First-principles data

FeCoTe4 (P2/m) was studied in r2SCAN+rVV10, where its magnetic moment per atom equals 0.3 μB per atom. Within optPBE-vdW, the (110) surface plane of Ti₂MoFe (P4/mmm) (6.4 Å film) is found to have a magnetic moment per atom of 0.2 μB per atom. Within DFT (r2SCAN), the (010) surface plane of Ta₂VO₆ (C2/m) (7.4 Å film) (remark: doubtful: two programs disagree under PBEsol) is found to have a magnetic moment per atom of 0.3 μB per atom. The (112̄0) surface plane of TlMnVCl₆ (P312) (12.6 Å film) was studied in hybrid DFT (HSE06), where its magnetic moment per atom equals 0.8 μB per atom. Within DFT (r2SCAN), TiMnPdCd (Pmmm) (remark: doubtful) is found to have a magnetic moment per atom of 0.4 μB per atom. The (100) surface plane of SrFeCoSi₂ (I4̄m2) (7.9 Å film) was studied in HISS, where its magnetic moment per atom equals 0.6 μB per atom. Within LAK, Ti₂MoCo (P4/mmm) is found to have a magnetic moment per atom of 0.1 μB per atom. The (001) surface plane of Mg₅MnPt₆ (Immm) (6.2 Å film) was studied in DFT (PBEsol), where its magnetic moment per atom equals 0.4 μB per atom. Within DFT (PBEsol), Fe₆Al₂B (P6̄2m) is found to have a magnetic moment per atom of 1.3 μB per atom. The (100) surface of Cs2MoOBr5 (I4mm) (7.5 Å film) was studied in r2SCAN+D3(BJ), where its magnetic moment per atom equals 0.1 μB per atom. Within DFT (PBEsol), the (001) surface plane of rock-salt NpS (8.1 Å film) is found to have a magnetic moment per atom of 2.0 μB per atom. Co₂Ni₃ (I4/mmm) was studied in DFT (PBEsol), where its magnetic moment per atom equals 1.1 μB per atom.